Computed values

compound	space group	system	theory	remark	result
AgIn$_4$	I4/m	-	HSE06 hybrid DFT	-	calculated band-gap energy 0.00 eV
SrCaPt$_2$Al$_6$	Amm2	-	GGA-PBEsol	-	volume per atom 19.9 Å^3/atom
Y2Ir4GeSi3	P-4m2	neutral B interstitial, 30-atom cell	GGA-PBEsol	-	electronic density of states near the Fermi level (within about 0.4 eV) 0.402 states/eV per atom
CaPb2SnTe2S2	P2/m	-	mBEEF	-	volume per atom 29.9 Å^3/atom
Sc8C3NS3	R-3m	neutral C-on-S antisite, 30-atom cell, from the pure elements	r²SCAN+D3(BJ)	-	defect formation energy 4.21 eV
ordered Mg$_{0.25}$Hg$_{0.75}$S	P$\bar{4}$m2	-	HSE06 hybrid DFT	doubtful: two programs disagree under PBEsol	volume per atom 25.1 Å^3/atom
In$_4$SnTe$_5$	I4/mmm	(110) surface, 12.4 Å thick film	HSE06 hybrid DFT	doubtful: it includes the strain energy of another functional's geometry	surface formation energy 0.16 J m-2
Nb$_6$CP$_2$	C2/m	-	r2SCAN meta-GGA	-	E$_f$ -0.82 eV per atom
Pt3Cu4	R3	neutral B interstitial, 28-atom cell	r2SCAN meta-GGA	-	largest atomic shift in the host crystal 0.119 angstrom
wolframite-type InVO$_4$	P2/c	Ru substitutional on In (Ru$_{\mathrm{In}}$), substituted fraction x = 1/8	PBEsol+U	-	cell spin magnetic moment 1.001 μ_B; max. atomic spin moment m$_s$ 0.748 μ_B
Ba$_8$La	I4/mmm	(100) surface, 12.6 Å thick film	WC	-	work function φ 0.63 eV
Ru$_6$IrAg	P4/mmm	neutral vacant Ag site (Va$_{\mathrm{Ag}}$), 32-atom simulation cell, with respect to the elemental phases	AM05	doubtful: it includes the strain energy of another functional's geometry	defect formation energy 1.93 eV
Ti$_4$Zn	Fmmm	-	r2SCAN meta-GGA	-	electronic density of states near the Fermi level (within about 0.4 eV) 1.148 states/eV per atom
CdZn$_2$Se$_3$	P31m	(10$\bar{1}$0) surface, 6.1 Å thick film	HSE12s+SOC	-	conduction band minimum below the vacuum level 3.47 eV
Fe$_8$Pt$_7$Sb	C2/m	far configuration	SevenNet-l3i5 (machine-learned potential)	-	pair interaction energy E$_{int}$ (negative values indicate attraction) 0.587 eV
Mg$_2$CdZn$_2$Se$_5$	I$\bar{4}$m2	(100) surface, 4.1 Å thick film	GGA-PBEsol	-	surface formation energy 0.36 J m-2
MgPd$_7$Te$_2$	I4/mmm	-	r²SCAN+rVV10	-	electronic density of states near the Fermi level (within about 0.4 eV) 0.429 states/eV per atom
TaGeSb	P4/nmm	(100) surface, 9.3 Å thick film	r2SCAN meta-GGA	-	work function φ 4.46 eV
Sc$_6$O$_4$N	C2	-	HSE06 hybrid DFT	-	calculated band-gap energy 0.00 eV
RuCoGa$_2$	Fm$\bar{3}$m	(110) surface, 6.2 Å thick film	GGA-PBEsol	-	electronic density of states near the Fermi level (within about 0.2 eV) 1.050 states/eV per atom; DOS spin polarization near E$_F$ -38.27 %; max. atomic spin moment m$_s$ 0.722 μ_B
ordered Nb$_3$Te$_{0.5}$S$_{0.5}$	Pm$\bar{3}$	-	r2SCAN meta-GGA	-	volume per atom 17.3 Å^3/atom
Hf$_5$IrNi$_2$	Fmmm	neutral vacant Hf site (Va$_{\mathrm{Hf}}$) (15-fold site), 32-site supercell	r²SCAN+rVV10	-	electronic density of states near the Fermi level (within about 0.4 eV) 0.913 states/eV per atom
perovskite SrHfS$_3$	Pnma	(100) surface, 14.1 Å thick film	HSE06 hybrid DFT	-	calculated band-gap energy 2.62 eV
Sr$_2$GdO$_4$	Pbam	(100) surface, 9.2 Å thick film	GGA-PBEsol	-	mean NN distance 2.279 angstrom; distance between the top and bottom atomic planes of the slab 8.381 angstrom; shortest nearest-neighbor distance 2.120 angstrom